DFT results

Cs₂H₂S in #139 by r2SCAN → electron band mass 0.44 m₀
Mg2GeSiN4 in I-4 by LDA → electron band mass 0.56 m₀